{"compound": "IrAg2F6", "space_group": "P-31m, no. 162", "system": "neutral Ag vacancy, 27-atom cell, μ_i = μ_i(pure element)", "method": "DFT-LDA", "remark": "doubtful: it includes the strain energy of another functional's geometry", "ΔE_f [eV]": 0.6}